Calculated properties

crystal; case; functional; remark; result
α-cristobalite SiO2(101) with 4.9 single silanols per nm²; "band of the bend of OH bonded to Si (mixed with the motion of the slab's own bonds; Si-O stretch of OH bonded to Si; the higher in wavenumber of 2 such; 5 modes per cell) at the reacting site before the step O-H* + MoOCl4 → O-MoOCl3* + HCl, 1.6 nm² cell"; rev-vdW-DF2; such values missed their lab check in r2SCAN+rVV10; intensity-weighted mean harmonic frequency 961 cm⁻¹
Si(110) slab with H atoms on the remaining surface sites; band of the scissor of SiH2 bonded to C and Si (one mode per cell) at the reacting site after the step SiH3CH3(g) → SiH2CH3* + H* (at two bonded surface atoms (bare Si and bare Si)), 1.3 nm² cell; rev-vdW-DF2; the product may have lower forms; harm. freq. 901 cm⁻¹